crystal & symmetry & case & method & remark & result \\
\hline
a-HfO2 surface, F surface density 6.7 nm⁻² & - & top Hf atom (originally bonded to 5 F and 1 O) carrying 2 py (py = pyridine), 1.19 nm² cell & r2SCAN+rVV10 & a state may be metastable; one patch of a glass that a learned potential made; the surface is metastable, as it has a lower form & Bader charge of the Hf atom 2.75 e; total Bader charge of the ligands 0.22 e; outward displacement of the Hf atom 0.08 Å; length of the Hf atom's shortest bond to the surface 1.92 Å; number of the Hf atom's remaining bonds to the surface 5 \\
amorphous HfOF2 & - & top Hf atom (originally bonded to 6 F) carrying 3 Br (the surface has 3 F fewer), 1.39 nm² cell & r2SCAN+rVV10 & a state may be metastable; one site of one small amorphous model & Bader charge of the Hf atom 2.58 e; total Bader charge of the ligands -1.75 e; outward displacement of the Hf atom 0.00 Å; length of the Hf atom's shortest bond to the surface 1.97 Å; number of the Hf atom's remaining bonds to the surface 3 \\
HfF4 surface with (100) orientation & - & top Hf atom (originally bonded to 6 F) carrying 3 HCOO (the surface has 3 F fewer), 1.52 nm² cell & r2SCAN+rVV10 & - & Bader charge of the Hf atom 2.93 e; total Bader charge of the ligands -1.99 e; outward displacement of the Hf atom 0.06 Å; length of the Hf atom's shortest bond to the surface 2.06 Å; number of the Hf atom's remaining bonds to the surface 5 \\
ordered Ge0.25Si0.75 & P-4m2 & Hf-for-Si substitution (HfSi), an ordered alloy, on the 2g site with 2 Si + 2 Ge neighbours at a mean 2.38 Å & r²SCAN & may be far off, from a poor partition & Bader charge of the Hf atom (defect charge 0) 1.54 e \\